{"compound": "Sc4RhPd3", "space_group": "P4/mmm, tetragonal", "method": "MACE-MPA-0 (machine-learned potential)", "energy of formation [eV/atom]": -0.93}
{"compound": "Mg4VO5", "space_group": "I4/m", "method": "WC", "remark": "not the ground state; doubtful: it includes the strain energy of another functional's geometry", "energy of formation [eV/atom]": -2.53}
{"compound": "Sc3IrGaAl2Ge2", "space_group": "Amm2, orthorhombic", "method": "PET-OMat-S (machine-learned potential)", "energy of formation [eV/atom]": -0.85}
{"compound": "Mg2AuInSe4", "space_group": "Cm", "method": "optB88-vdW", "remark": "doubtful: it includes the strain energy of another functional's geometry", "energy of formation [eV/atom]": -0.78}
{"compound": "Sr2CuGa3", "space_group": "P-6m2, hexagonal", "method": "PBEsol", "energy of formation [eV/atom]": -0.38}
{"compound": "MgCdHgTe3", "space_group": "Cm, monoclinic", "method": "PBEsol", "energy of formation [eV/atom]": -0.44}
{"compound": "CaCu2Sn", "space_group": "P4/mmm, tetragonal", "method": "r2SCAN", "energy of formation [eV/atom]": -0.03}
{"compound": "LaSc3N4", "space_group": "P4/mmm, tetragonal", "method": "PBEsol", "energy of formation [eV/atom]": -1.71}
{"compound": "RhCu4Al5", "space_group": "P4/mmm, tetragonal", "method": "PET-OMat-S (machine-learned potential)", "energy of formation [eV/atom]": -0.36}
{"compound": "InGaAlBSb4", "space_group": "P222, orthorhombic", "method": "r2SCAN", "energy of formation [eV/atom]": 0.03}
{"compound": "V2Pd", "space_group": "Fmmm, orthorhombic", "method": "PBEsol", "energy of formation [eV/atom]": -0.16}
{"compound": "CuIn2SnBi", "space_group": "P3m1, trigonal", "method": "r2SCAN", "energy of formation [eV/atom]": 0.09}
{"compound": "Cs6OTe2", "space_group": "Fm-3m, cubic", "method": "LAK", "energy of formation [eV/atom]": -1.23}
{"compound": "In2PAs", "space_group": "C2/m, monoclinic", "method": "PET-OMAD-S (machine-learned potential)", "energy of formation [eV/atom]": -0.09}
{"compound": "BaPt2Zn4", "space_group": "I4/mmm, tetragonal", "method": "HSE06", "energy of formation [eV/atom]": -0.43}
{"compound": "CrAu8", "space_group": "I4/mmm, tetragonal", "method": "PBEsol", "energy of formation [eV/atom]": 0.04}